Calculated properties

1. (100) surface of Si0.5Ge0.5 in the 2×1 reconstruction with one Cl at each end of every dimer, etch step (*Si)2GeCl2 + HCl(g) → (*Si)GeCl3 + *SiH (HCl breaking the Ge-Si back bond; once the site has reacted with 1 HCl), 1.22 nm² slab cell, reaction at the Ge with starting bonds of 2.17 and 2.19 Å to Cl and 2.41 and 2.43 Å to Si, of which the 2.43 Å one is cleaved: r²SCAN+rVV10 (remark: includes the strain of a crowded layer; one random arrangement of the alloy) outward dipole moment of the cell at the TS relative to the unreacted surface 0.10 e Å, charge q on the reacting Si at the TS geometry by Hirshfeld partitioning -0.05 e, charge q on the reacting Ge at the TS geometry by Hirshfeld partitioning 0.27 e, charge q on the reacting Cl at the TS geometry by Hirshfeld partitioning 0.02 e, charge q on the reacting H at the TS geometry by Hirshfeld partitioning 0.02 e, out-of-plane dipole change per cell with the reaction products still adsorbed (relative to the surface before reaction, positive outwards) 0.01 e Å